According to HISS, the As_Si–Pt_Si center in diamond cubic silicon (spin state with total moment 0 μB for defect charge +1 and 1 μB for defect charge 0) (remark: such barriers missed their lab check, and real ones can be far lower) has an activation barrier for capture of an electron at charge +1, Marcus model of 0.54 eV and a Marcus hole-capture barrier, q = 0 of 0.60 eV.